## tetragonal CuCd2GaTe4 in I-4, temperature: 300, bands: hse06, carriers: holes, doping: 19
strained cells' levels (r²SCAN, without spin-orbit coupling) results
holes' deformation potential: 1.9 eV

## MgZn2O3 in Cmc21
strained cells' levels (r²SCAN, without spin-orbit coupling) results
holes' deformation potential: 0.8 eV

## chalcopyrite CuGaTe2, temperature: 600, bands: hse06, carriers: holes, doping: 19
strained cells' levels (r²SCAN, without spin-orbit coupling) results
holes' deformation potential: 2.3 eV

## tetragonal MgHgS2 in P-4m2
strained cells' levels (r²SCAN, without spin-orbit coupling) results
holes' deformation potential: 1.4 eV

## trigonal Bi4SnTe7 in P-3m1
strained cells' levels (r²SCAN, without spin-orbit coupling) results
holes' deformation potential: 5.1 eV

## orthorhombic ZnInAsSe in Pmn21, temperature: 600, bands: hse06, carriers: holes, doping: 19
strained cells' levels (r²SCAN, without spin-orbit coupling) results
holes' deformation potential: 2.7 eV

## tetragonal Cu4CdZnSn2S8 in P-42m
strained cells' levels (r²SCAN, without spin-orbit coupling) results
holes' deformation potential: 1.8 eV

## Cd4TeS3 in Pmn21
strained cells' levels (r²SCAN, without spin-orbit coupling) results
holes' deformation potential: 1.6 eV

## HgZn2Te3 in Cc
strained cells' levels (r²SCAN, without spin-orbit coupling) results
holes' deformation potential: 2.6 eV

## tetragonal CuInSiS4 in I-4
strained cells' levels (r²SCAN, without spin-orbit coupling) results
holes' deformation potential: 0.8 eV

## orthorhombic SrSbO2Cl in Cmcm
strained cells' levels (r²SCAN, without spin-orbit coupling) results
holes' deformation potential: 0.9 eV

## orthorhombic PbBi2S4 in Pnma
strained cells' levels (r²SCAN, without spin-orbit coupling) results
holes' deformation potential: 1.6 eV

## rhombohedral AlS in R3m
strained cells' levels (r²SCAN, without spin-orbit coupling) results
holes' deformation potential: 3.8 eV

## α-GeSe in Pnma
strained cells' levels (r²SCAN, without spin-orbit coupling) results
holes' deformation potential: 2.3 eV

## tetragonal Ba2CuScO4 in P4/mmm
strained cells' levels (r²SCAN, without spin-orbit coupling) results
holes' deformation potential: 2.1 eV

## CuPt-ordered InGaP2
strained cells' levels (r²SCAN, without spin-orbit coupling) results
holes' deformation potential: 2.9 eV

## rhombohedral TiGeO3 in R-3
strained cells' levels (r²SCAN, without spin-orbit coupling) results
holes' deformation potential: 2.0 eV

## chalcopyrite-type ZnGeP2
strained cells' levels (r²SCAN, without spin-orbit coupling) results
holes' deformation potential: 1.9 eV

## rhombohedral PbSnO3 in R-3
strained cells' levels (r²SCAN, without spin-orbit coupling) results
holes' deformation potential: 1.4 eV

## orthorhombic K2TiO3 in Cmcm
strained cells' levels (r²SCAN, without spin-orbit coupling) results
holes' deformation potential: 2.7 eV

## tetragonal Ba2InO3Cl in P4/nmm, temperature: 600, bands: hse06, carriers: holes, doping: 19
strained cells' levels (r²SCAN, without spin-orbit coupling) results
holes' deformation potential: 1.4 eV

## ilmenite-type TiSnO3
strained cells' levels (r²SCAN, without spin-orbit coupling) results
holes' deformation potential: 3.3 eV

## tetragonal Ba4Bi2O in I4mm, temperature: 600, bands: hse06, carriers: holes, doping: 19
strained cells' levels (r²SCAN, without spin-orbit coupling) results
holes' deformation potential: 2.5 eV

## SrCa(O2)2 in C2
strained cells' levels (r²SCAN, without spin-orbit coupling) results
holes' deformation potential: 1.5 eV

## tetragonal Ga4GeSb2S in I-42m
strained cells' levels (r²SCAN, without spin-orbit coupling) results
holes' deformation potential: 1.9 eV

## Ba3In2Te2S4 in Imm2, temperature: 900, bands: hse06, carriers: holes, doping: 19
strained cells' levels (r²SCAN, without spin-orbit coupling) results
holes' deformation potential: 1.9 eV

## monoclinic Tl2HfTe3 in P21/m, temperature: 600, bands: hse06, carriers: holes, doping: 19
strained cells' levels (r²SCAN, without spin-orbit coupling) results
holes' deformation potential: 2.3 eV

## wurtz-stannite Cu2MgSiSe4
strained cells' levels (r²SCAN, without spin-orbit coupling) results
holes' deformation potential: 1.0 eV

## tetragonal MgBeSn2P4 in I-4
strained cells' levels (r²SCAN, without spin-orbit coupling) results
holes' deformation potential: 1.9 eV

## Aurivillius-phase CaBi2Ta2O9 in Cmc21
strained cells' levels (r²SCAN, without spin-orbit coupling) results
holes' deformation potential: 1.7 eV

## orthorhombic AgZnGaS3 in C222, temperature: 300, bands: hse06, carriers: holes, doping: 19
strained cells' levels (r²SCAN, without spin-orbit coupling) results
holes' deformation potential: 2.0 eV

## orthorhombic Cu2CdSiTe2Se2 in Fmm2
strained cells' levels (r²SCAN, without spin-orbit coupling) results
holes' deformation potential: 1.9 eV